AlMe3 adsorbed on fluorinated hexagonal La2O3(0001), with 15.0 F per nm², molecular adsorption, coverage 0.83 nm⁻² by RPBE-D3//r2SCAN+rVV10 (remark: not checked against measurements; one of several forms of this termination; counts from the monomer, though the vapour can be largely dimers; the surface is metastable, as it has a lower form) => binding energy to the surface (negative if bound) -0.99 eV
amorphous Al2O3 with 7.2 OH per nm², reaction O-H* + SiH3Cl → O-SiH2Cl* + H2, 1.11 nm² cell, gas at 10 Pa by transition-state theory on ωB97M-V//r2SCAN+rVV10 (remark: r2SCAN+rVV10 missed its lab check on sticking probabilities; a higher saddle may lie on the way; includes a surface proton's move; one patch of a glass that a learned potential made; other bonds change too; the slab has a lower form; with estimated vibrations) => log10(k/s⁻¹) from the adsorbed state at 250 °C 0.8
oxygen interstitial (O_i) in amorphous InGaZnO4, at a site where it rests at charge 0 as a peroxide ion, with O bonded to Zn at 2.05 Å, Ga at 2.07 Å, and O bonded to Ga at 1.95 Å, Zn at 2.10 Å, In at 2.28 Å by HSE06 (relaxed in HSE06) (remark: a learned potential made the glass; not checked against measurements, and a related check on crystals missed; the RPA puts such levels lower in energy; one site in one model) => Ec − ε(2-/0) 1.18 eV
W (110), bare, reaction [C5H7O2]* + MoF6 → F* + [C5H7O2]MoF5* at a full inhibitor layer of acetylacetone (enol) (bound by Hacac → C5H7O2* + ½ H2; 2.7 per nm²), 1.48 nm² periodic slab model by r2SCAN+rVV10 (remark: not checked against measurements) => reaction energy from the separated reactants to the adsorbed products -0.66 eV
iPrOH adsorbed on bare RuO2(110), molecular adsorption, coverage 0.85 nm⁻² by vdW-DF2 (remark: the same calculation in r2SCAN+rVV10 missed its lab check) => binding energy to the surface (negative if bound) -1.49 eV
Co impurity in a Σ5(001) twist boundary of FCC Rh, taking the place of rhodium atoms, 1.38 solute atoms per square nanometre by PBEsol + Landauer transport (remark: the same calculation in r2SCAN missed its lab check on pure metals' clean boundaries; what a magnetic solute adds depends strongly on the functional; may not be converged) => additional specific resistance due to the solute 0.020 fΩ m², Sharvin-corrected specific resistance 0.442 fΩ m², mean electron reflectivity 51.1 %, Landauer–Büttiker conductance per unit area 1.157 ×10¹⁵ S/m²
hydrogen-terminated Si(001)-2×1 surface, in-plane strain +1.5% (positive = tensile), reaction Ge (second layer) + Si (top layer) → Ge (top layer) + Si (second layer) (direct exchange between the top two layers; the two bonded atoms swap places directly, with no adatom or vacancy to help), 2.44 nm² simulation cell by HSE06-D3(BJ)//r2SCAN+rVV10 with a ωB97M-V cluster correction (remark: not checked against measurements; a bare dimer is flat rather than buckled in some state; on this stretched face a flat dimer may be lower) => reaction energy 0.15 eV
C6H6* on O-precovered Mo(110), 10.7 O nm⁻², periodic surface cell of 1.12 square nanometres by optB88-vdW//rev-vdW-DF2 (remark: the same calculation in rev-vdW-DF2 missed its lab check on clean surfaces; the layer rearranges into a higher form than its reference, and a lower one may exist; the layer has a lower arrangement that the search missed) => ΔE_ads (negative for stable adsorption) -1.47 eV, change in adsorption energy relative to the clean surface (positive = weaker binding) 0.86 eV